With PBE, we obtain for RuCoNiAl₆ (P3m1) (lattice fixed to that of RuCoNiSi₆) an electronic DOS in a window of about ±0.2 eV centered on the Fermi energy of 0.464 states/eV per atom.
Calculations on a nanosheet of ordered Hf₀.₅Zr₀.₅S₂ with PBEsol yield an ionization potential (IP) of 6.33 eV.
With PET-MAD-S 1.6 (machine-learned potential), we obtain for BaIn₄Si₃ (P4/mmm) (remark: doubtful: it relaxed to a cell whose proportions differ from the given one's by over 8%; without LO-TO splitting) a highest optical phonon frequency at Γ of 293 cm⁻¹.
Calculations on Fe₇Pd (Cmmm) with r²SCAN yield an electronic DOS in a window of about ±0.2 eV centered on the Fermi energy of 0.689 states/eV per atom, a spin polarisation near the Fermi level of -62.21 % and a highest spin magnetic moment among all atomic sites of 2.925 μB.
Calculations on a nanosheet of Bi₂BrICl₄ (biaxial strain ε_∥ = +1.5%) with RPBE yield a conduction-band effective mass of 0.79 mₑ.
Calculations on In₅Cl₉ (R3̄c) (+1.2% (0001) biaxial strain) with PBEsol yield a strain perpendicular to the (0001) plane of -0.500 %.
Calculations on TaW₃ (Pm3̄n) with PBE yield a calculated E_g of 0.00 eV.
With r²SCAN, we obtain for NaAu5 (P6/mmm) a density of 13.59 g/cm3, a mean nearest-neighbour (NN) spacing of 2.863 Å, a unit-cell parameter a of 5.580 Å, a lattice constant c of 4.567 Å and a mean distance d_avg of the 18 nearest atoms from the Na site of 3.477 Å.
With PBE, we obtain for Fe₃PtNi₈ (Pmmm) an electronic DOS in a window of about ±0.4 eV centered on the Fermi energy of 0.893 states/eV per atom, a spin polarisation near the Fermi level of -56.71 % and a highest spin magnetic moment among all atomic sites of 2.883 μB.
With LDA, we obtain for Rb₂PtGe₂ (P3̄m1) (remark: without LO-TO splitting) a highest optical phonon frequency at Γ of 405 cm⁻¹.
Calculations on LaNi2B2C (I4/mmm) (on the lattice of LuNi2B2C) with PBEsol yield a calculated E_g of 0.00 eV.
Calculations on Bi2O2Se (I4/mmm) (-2.4% uniaxial strain along [001]) with GW (G0W0@PBE) yield a calculated E_g of 1.02 eV.
Calculations on Ge3Sn (P-4m2) (+1.2% uniaxial strain along [110]) with PBE yield an avg. transverse strain ε_T of -0.334 %.
Calculations on Pb₂MgMoO₆ (I4/m) with LAK yield a calculated E_g of 1.88 eV.
Calculations on L12-ordered CuPt₃ with PET-OMat-S (machine-learned potential) yield a B_0 of 216 GPa.
Calculations on ordered Ge₀.₃₇₅Si₀.₆₂₅ (Cm) (at 6 gigapascals) with LDA (remark: doubtful: the gap is so narrow that the bands may be crossed or inverted) yield a calculated lowest direct bandgap of 0.391 eV.
With HSE06, we obtain for Ca₂TiVO₆ (P4/mmm) (at 1.5 gigapascals) a calculated E_g of 0.00 eV.
Calculations on LiLaMo₂O₈ (I4̄) (at 8 gigapascals) with HSE06@PBE yield a calculated E_g of 5.20 eV.
With PBE, we obtain for ScAlO3 (R32) a softest optical mode frequency at q = 0 (negative if unstable) of 199.4 cm⁻¹.
Calculations on NaMnZrF7 (Cmcm) with PBE+U yield a ΔH_f of -3.54 eV atom⁻¹.
Calculations on TiSi₂O₆ (C222) (+3% (001) biaxial strain) with PET-OMat-S+D3(BJ) (machine-learned potential) yield an energy difference ΔE with respect to the unstrained lattice of 9.167 meV/atom and an avg. in-plane stress (+ = tension) of 3.130 GPa.
Calculations on CdZn3S3Se (R3m) (+3% biaxial strain in the (0001) plane, other dimensions held) with HSE06@PBE yield a calculated E_g of 2.22 eV.
Calculations on In₂CoF₄ (I4/mmm) with r²SCAN yield a ΔH_f of -1.89 eV atom⁻¹.
With r²SCAN, we obtain for In₂NSb (R3m) ([112̄0] axis strained uniaxially by +1.5%) an average volume per atom of 24.2 Å³/atom.
With PBE, we obtain for TaNbC2 (P-6m2) (-1.2% biaxial strain in the (11-20) plane) a strain perpendicular to the (112̄0) plane of 0.746 %.
With PET-OMAD-S (machine-learned potential), we obtain for Pt₂InBi (Pmn2₁) (remark: doubtful: it relaxed to a cell whose proportions differ from the given one's by over 8%) a B_0 of 117 GPa.
Calculations on CsRbSnF₆ (P3m1) with PET-MAD-S 1.6 (machine-learned potential) yield an average volume per atom of 18.0 Å³/atom.
Calculations on B2 FeAl with r²SCAN yield a net magnetic moment μ of 0.39 μB/atom.
Calculations on CdMnSe₂ (P3̄m1) with SevenNet-l3i5 (machine-learned potential) (remark: not the ground state) yield a ΔH_f of -0.43 eV atom⁻¹.
Calculations on TiRe₃S₄Te₄ (R3m) with PET-MAD-S 1.6 (machine-learned potential) yield a B_0 of 61 GPa.
With PET-MAD-S 1.6 (machine-learned potential), we obtain for Sc₂BN₃ (I4/mmm) a B_0 of 125 GPa.
Calculations on In₅AlP₆ (P4̄m2) ([001] axis strained uniaxially by +2.4%) with MACE-MPA-0 (machine-learned potential) yield an average volume per atom of 25.7 Å³/atom.